r2SCAN meta-GGA predicts that a (100) slab of Bi1 Br1 Mn1 S2 (C2/m) (12.5-Å-thick slab) (remark: not the ground state) has a surface energy σ of 0.40 J/m².
DFT (PBEsol) gives a (010) slab of cesium palladium telluride CsPdTe (C2/m) (4.6-Å-thick slab) a conduction band minimum below the vacuum level of 3.15 eV.
HISS predicts that a neutral Al-on-Ir antisite in MgIrRhAl (F-43m) (32-atom cell) has an electronic DOS in a window of about ±0.4 eV centered on the Fermi energy of 0.165 states/eV per atom.
r2SCAN meta-GGA gives Ta2Cr2MoFe intermetallic (C2/m) (remark: doubtful) a formation enthalpy of 0.06 eV per atom.
MACE-MPA-0 (machine-learned potential) predicts that a neutral O interstitial in Sr4CaAl9 intermetallic (R-3m) (supercell size: 28 atoms, reference: pure elements) has a formation energy of -4.77 eV.
EAM (force field) predicts that Co2Pt3Ni intermetallic (P-3m1) has a Hill shear modulus of 63.60 GPa, a Hill Young's modulus EH of 174.2 GPa, a C11 of 327.1 GPa, a C12 of 183.0 GPa, a C13 of 162.4 GPa and a C33 of 334.2 GPa.
HSE06 hybrid DFT gives the (010) surface of FePd2Ni6 (C2/m) (3.6 Å film) a calculated band gap of 0.00 eV.
PET-MAD-S 1.6 (machine-learned potential) predicts that Ag1 Ge1 P3 Si1 (Cm) has a cell volume per atom of 20.2 A^3/atom.
DFT (PBEsol) gives a (10-10) slab of Pb2 Se1 Sn2 Te3 (R-3m) (6.4-Å-thick slab) an ionisation energy of 4.49 eV.
r2SCAN meta-GGA predicts that Ge at the Ga position in CrIrGa2 intermetallic (Fm-3m) (site fraction 1/16) has a substitution energy of 0.92 eV.
PBEsol+D3 gives the (100) surface of SrHF (P4/nmm) (14.3 Å film) (remark: doubtful: it includes the strain energy of another functional's geometry) a surface energy σ of 0.71 J/m².
DFT (PBEsol) gives a neutral Sn vacancy (site 5 of 6) in Si7GeSn6 (Imm2) (28-atom cell, from the pure elements) (remark: doubtful: a reported test of magnetic order or of stability may not show what is said of it) a formation energy of 1.32 eV.